First-principles data

Sr$_{2}$PbS$_{3}$ (space group Immm, orthorhombic) / TASK / CBM effective mass: 0.27 m_0
V$_{2}$PdAu (space group P4/mmm, tetragonal), constrained to the V$_{2}$PdCu lattice / DFT-r2SCAN / incompressibility: 327 GPa
Mo16AgAu (space group C2/m), on the lattice of Ta16AgAu / DFT-PBEsol (remark: doubtful: a control may not isolate what it is meant to, or may not be quite as described) / N(E) within ~0.4 eV of E$_{F}$: 0.972 states/eV per atom
ScHfNi4Si2 (space group Amm2) / DFT-PBEsol / θ$_{D}$ from the mean sound velocity: 460.7 K